{"compound": "3R-MoS₂", "system": "free-standing 2D crystal, layer number N = 1", "method": "non-SCC DFTB+LJ (tight binding)", "calculated band gap [eV]": 2.13}